Computed values

PBEsol on HSE06 geometries predicts that a substitutional Sb impurity complexed with a substitutional C impurity (Sb(Si)–C(Si)) in silicon (charge 0, spin 1/2, about C3v symmetry, nucleus: Sb with 3 Si at 2.57 to 2.58 Å and 1 C at 2.58 Å, part of the defect, 2.58 Å from the atom with the most spin) (remark: the isotropic part lacks core polarization; in a test radical the isotropic part was over 25% off the all-electron value) has an isotropic ¹²¹Sb hyperfine coupling constant of 2255 MHz and an axial hyperfine parameter b of ¹²¹Sb (A∥ = A_iso + 2b) of 40.3 MHz. PBEsol on HSE06 geometries gives Sb incorporated on the Zn sublattice (Sb(Zn)) in zinc(II) oxide (charge +2, spin 1/2, about C3v symmetry, nucleus: Sb with 4 O at 1.99 Å, part of the defect and with the most spin) (remark: this charge is never the stable one; the isotropic part lacks core polarization; in a test radical the isotropic part was over 25% off the all-electron value) an isotropic ¹²¹Sb hyperfine coupling constant of 8197 MHz and an axial hyperfine parameter b of ¹²¹Sb (A∥ = A_iso + 2b) of 2.84 MHz.